Computed values

DFT (PBEsol) run on AlN (wurtzite), Er content 33.3% of cation sites, zero external stress, single Al32Er16N48 SQS cell, lowest-lying free (unconstrained) switching path found, 48-f.u. cell (remark: not checked against measurements) finished: switching barrier = 41.9 meV per formula unit
HSE06 on r2SCAN+rVV10 geometries run on polar orthorhombic (Pca21) ZrO2 with Ti on 6.25% of the cation sites, 0 GPa, one Zr30Ti2O64 quasirandom supercell, spatially uniform +P to −P switching, cross-plane oxygen motion through Pbcm (remark: not checked against measurements) finished: switching barrier = 150.4 meV per formula unit
HSE06 on r2SCAN+rVV10 geometries run on oxygen-deficient ferroelectric o-phase HfO2 (Pca2_1), uncompensated, O-site vacancy fraction 1.56%, (001) film at +2% biaxial strain, Hf32O63 cell, uniform polarization reversal with oxygen crossing the cation planes, through Pbcm (remark: not checked against measurements) finished: switching barrier = 196.8 meV per formula unit
DFT-LDA run on La,Y-codoped polar orthorhombic (Pca2_1) ZrO2 with La on 3.12% and Y on 3.12% of the cation sites and compensating vacancies on 1.56% of the O sites, zero external stress, single Zr30LaYO63 SQS cell, lowest-lying free (unconstrained) switching path found, 32-f.u. cell (remark: not checked against measurements) finished: switching barrier = 27.0 meV per formula unit
HSE06 on r2SCAN+rVV10 geometries run on polar orthorhombic (Pca21) ZrO2, (111) film at +1% biaxial strain, uniform polarization reversal with the polar and spacer layers swapping roles (remark: not checked against measurements) finished: switching barrier = 37.0 meV per formula unit
DFT-LDA run on Lu/Ta co-substituted Pca2₁ HfO2 (Lu on 3.12% of cation sites, Ta on 3.12% of cation sites), 0 GPa, one Hf30LuTaO64 quasirandom supercell, spatially uniform +P to −P switching, cross-plane oxygen motion through Pbcm (remark: not checked against measurements) finished: switching barrier = 161.0 meV per formula unit, energy of the reversed state relative to the start, with the dopants left in place = 0.1 meV per formula unit, spontaneous polarization (half the charge switched along c) = 67.4 μC/cm²
r2SCAN+rVV10 run on wurtzite Zn0.67Mg0.33O with Na on 4.17% of the cation sites and compensating vacancies on 2.08% of the O sites, stress-free, one quasi-random Zn30Mg16Na2O47 cell, uniform polarization reversal through the layered hexagonal structure (remark: not checked against measurements) finished: switching barrier = 40.1 meV per formula unit, energy of the reversed state relative to the start, with the dopants left in place = 4.6 meV per formula unit, spontaneous polarization (half the charge switched along c) = 77.2 μC/cm²
DFT (PBEsol) run on polar orthorhombic (Pca21) Hf0.5Zr0.5O2 with Ce on 3.12% of the cation sites, 0 GPa, one Zr16Hf15CeO64 quasirandom supercell, spatially uniform +P to −P switching, cross-plane oxygen motion through Pbcm (remark: not checked against measurements) finished: switching barrier = 150.6 meV per formula unit, energy of the reversed state relative to the start, with the dopants left in place = 0.0 meV per formula unit, spontaneous polarization (half the charge switched along c) = 67.7 μC/cm²
DFT (PBEsol) run on polar orthorhombic (Pca21) HfO2 with Ba on 3.12% of the cation sites and compensating vacancies on 1.56% of the O sites, stress-free, one quasi-random Hf31BaO63 cell, uniform polarization reversal with the polar and spacer layers swapping roles (remark: not checked against measurements; another path to the same state is lower) finished: switching barrier = 93.8 meV per formula unit
DFT-LDA run on polar orthorhombic (Pca21) ZrO2 with Ce on 6.25% of the cation sites, (001)-oriented film at -1% epitaxial strain, biaxial, one Zr30Ce2O64 special quasirandom structure, uniform switching in which polar layers become spacers and vice versa (remark: not checked against measurements) finished: switching barrier = 26.1 meV per formula unit, energy of the reversed state relative to the start, with the dopants left in place = 0.0 meV per formula unit, spontaneous polarization (half the charge switched along c) = 55.5 μC/cm²
HSE06 on r2SCAN+rVV10 geometries run on polar orthorhombic (Pca21) ZrO2 with Al on 6.25% of the cation sites and compensating vacancies on 1.56% of the O sites, (001) film at -2% biaxial strain, one quasi-random Zr30Al2O63 cell, uniform polarization reversal through the tetragonal structure (remark: not checked against measurements) finished: switching barrier = 45.8 meV per formula unit
r2SCAN+rVV10 run on wurtzite AlN with Mg on 25% of the cation sites and Ti on 25% of the cation sites, stress-free, one quasi-random Al24Mg12Ti12N48 cell, lowest unconstrained path found for polarization reversal in 48 formula units (remark: not checked against measurements; its saddle is one of uniform reversal) finished: switching barrier = 37.2 meV per formula unit